First-principles data

compound & system & theory & remark & Arrhenius activation energy at 250 °C, relative to the adsorbed state [eV] & lg(k/s⁻¹) for the reaction starting from the adsorbed state, 250 °C \\
\hline
a-HfO$_{2}$ slab with 6.7 surface OH per nm² & reaction [C4H9S]* + Y(MeCp)3 → MeCp* + [C4H9S]Y(MeCp)2 (Y(MeCp)3 = tris(methylcyclopentadienyl)yttrium) at a full inhibitor layer of butanethiol (bound by BuSH + OH* → C4H9S* + H2O; 3.3 per nm²), 1.19 nm² slab cell, gas phase at 10 Pa & transition-state theory on ωB97M-V//r2SCAN+rVV10 & not checked against measurements; crowded by its periodic images; from a constrained structure, not a true saddle; one patch of a glass that a learned potential made; with estimated vibrations & 1.12 & 0.4 \\